DFT results

compound	space group	theory	remark	theoretical widest gap in the density of states around E_F [eV]
Na4NpO5	I4/m	PBE0	doubtful	4.796